Simulation summary

Q: What does HSE give for SnS2 in Pnnm (on the lattice of PbS2)?
A: The theoretical band-gap energy is 0.86 eV.
As measured, SnS2 (P-3m1) has a band gap of 2.2 eV (n-type).

Task: estimate the rVV10 result for I3F in Cmc21.
Answer: theoretical band-gap energy 0.64 eV